Calculated properties

According to DFT-LDA, Au3Cu (Pm-3m) (remark: doubtful: the k-mesh, or the interpolation on it, may be too coarse) has a density of states within about 0.2 eV of the Fermi energy of 0.305 states/eV per atom and a Fermi-surface average of vF of 8.158 10⁵ m/s.